1. zinc beryllium oxide (ZnBeO2) (space group P4_12_12), Au_i center: r2SCAN, against HSE06's band edges distance of the deepest charge transition level from the closer band edge 1.37 eV
2. lutetium gold oxide (LuAu3O6) (space group P3_121): DD-r2SCANH with spin-orbit coupling calculated E_g 2.91 eV
3. La2Sr2SiTe2Se (space group R-3m), neutral V_Se center, Se-rich growth conditions: r2SCAN+rVV10 formation energy E_f 4.87 eV
4. rhodium silicide (RhSi) (space group P6_3/mmc): DFT (r2SCAN) total magnetic moment per atom 0.00 Bohr magnetons per atom
5. ZrN (space group P63/mmc): r2SCAN+rVV10 density 7.28 g cm⁻³, cohesive energy 7.42 eV per atom, density of states at the Fermi level 0.102 per eV per atom [expt.: ZrN (NaCl type, Fm-3m): cohesive energy 7.52 eV per atom; ZrN (cubic, Fm-3m): density 7.09 g/cm³ (298 K)]
6. nickel palladium zinc antimonide (Ni2Pd4Zn5Sb2) (space group R-3m): DFT (r2SCAN) total magnetic moment per atom 0.00 Bohr magnetons per atom
7. CuAl31As31At (space group R3m): r2SCANh total magnetic moment per atom 0.00 Bohr magnetons per atom
8. SrSi7P10(012) slab (space group P1): DFT (r2SCAN) (remark: perhaps lowered by a distortion) surface energy γ 0.87 J/m2
9. tantalum niobium nitride (TaNbN2) (space group P-6m2), (10-10) surface plane: DFT (r2SCAN) surface energy γ 2.98 J/m2
10. Cs3Mo2N5 (space group I41): hybrid DFT (HSE06) calculated smallest direct gap 2.51 eV
11. potassium silver phosphide (K2AgP) (space group Cmcm), neutral V_Ag center, Ag-rich growth conditions: r2SCAN+rVV10 formation energy E_f 1.55 eV
12. Cm3NbO7 (space group C222_1): DFT (r2SCAN) calculated E_g 2.29 eV
13. cadmium zinc beryllium sulfide (CdZn2Be2S5) (space group P1), P_S center: the study of a defect (r2SCAN+rVV10, along one configuration coordinate) Huang-Rhys factor of the defect 10.0, RT width of the acceptor PL band 0.36 eV
14. Ti2GeSeS4 (space group P2_1/m): hybrid DFT (HSE06) calculated smallest direct gap 0.43 eV, calculated SOC-corrected band gap 0.32 eV, density 3.31 g cm⁻³, decomposition energy (negative if stable) 19 meV atom⁻¹
15. nickel aluminum boride (Ni2AlB2) (space group Cmmm), H_i center: DFT (r2SCAN) interstitial hydrogen binding energy -1.09 eV, change in cell volume induced by one extra hydrogen atom 3.0 Å³, net cell magnetic moment change ΔM for one added H atom 0.00 μ_B
16. In10Cd4CuAg5Li4S24 (space group P-4): DFT (r2SCAN) electronic contribution to the dielectric constant from r2SCAN 6.44
17. AgTi12B6O6N6 (space group P-62m), (0001) surface, another cut: DFT (r2SCAN) surface energy γ 0.39 J/m2
18. NaNbO2 (space group P63/mmc): DFT (r2SCAN) density 5.65 g cm⁻³, decomposition energy (negative if stable) -90 meV atom⁻¹, cohesive energy 5.76 eV per atom
19. Hg15Se2 (space group P-3m1): r2SCAN+rVV10 (remark: with most of the surface rearranged) Wulff area fraction of the main facet family 40 %, flatness of the Wulff construction 1, elongation of the Wulff polyhedron 1.2, Wadell sphericity of the Wulff polyhedron 0.94, E_form (5 nm NP) 0.080 eV per atom
20. Ni3SeS (space group R3), (01-12) surface: DFT (r2SCAN) r2SCAN molecular adsorption energy of NH3 -1.02 eV
21. In2Zn2Sc6Y2Ba2O3 (space group I4/mmm): DFT (r2SCAN) ΔE_f -1.34 eV per atom
22. PdH2TeO6 (space group P1): r2SCAN+rVV10 total magnetic moment per atom 0.00 Bohr magnetons per atom
23. In2HgGeN4 (space group I-42m): DFT (r2SCAN) average volume per atom 14.5 Å^3/atom
24. Mn2Bi3SbS8(51-5) slab (space group Cm): r2SCAN+rVV10 surface energy γ 0.52 J/m2